DFT results

According to the study of adsorption in HSE06 (starting from r2SCAN's structures), the (010) surface plane of calcium tetraborate (CaB4O7) [Pmn2_1, No. 31] has a HSE06 adsorption energy difference (H2O minus NH3) of -0.06 eV.